DFT results

Q: What does RPBE on rescaled r2SCAN geometries give for a free-standing 0.52 nm thick (0001) film of Pd2Al3 (space group P-3m1) (5 atomic layers, both faces Al-terminated and cut 1.02 Å above the next Pd layer, 300 K, current along [1-100]) (remark: not checked against measurements)?
A: The conductance per unit width in the ballistic limit (Fermi energy shifted by -0.2 eV) is 5.76 G₀/nm, the conductance per unit width in the ballistic limit (Fermi energy shifted by -0.1 eV) is 5.36 G₀/nm, the conductance per unit width in the ballistic limit (Fermi energy shifted by +0.1 eV) is 4.13 G₀/nm and the conductance per unit width in the ballistic limit (Fermi energy shifted by +0.2 eV) is 4.62 G₀/nm.

Task: estimate the PBEsol ΔSCF on r2SCAN+rVV10 geometries result for a C atom (in C5H7CuO2; bonded to H and 2 C, and to 2 W of the surface) of the adsorbed product of the step Cu(acac)2 → Cu(acac)* + acac* on adsorbate-free W(110) (θ = 0.88 nm⁻²) (remark: not checked against measurements; the product may have lower forms).
Answer: XPS chemical shift of C 1s vs. C bonded to 4 H in CH4(g) (adsorbate-free surface work function added) -1.34 eV